Compound & Symmetry & Case & Theory & Remark & Result \\
\hline
AlCuMg2Te4 & I-42m & - & SCAN & - & hole mass (harmonic mean over directions) 0.544 m_e \\
Al2In2STe3 & P3m1 & under biaxial strain of -1% in the (0001) plane & rev-vdW-DF2 & - & hole mass (harmonic mean over directions) 0.211 m_e; energy relative to the unstrained cell 1.548 meV/atom; mean in-plane stress, positive in tension -0.783 GPa \\
cubic TaAgO3 & - & fixed KTaO3 cell & mTASK & - & hole mass (harmonic mean over directions) 1.624 m_e \\
rhombohedral In2O3 & - & -3% strain applied along the [1-100] axis & HSE06 & doubtful & hole mass (harmonic mean over directions) 1.370 m_e \\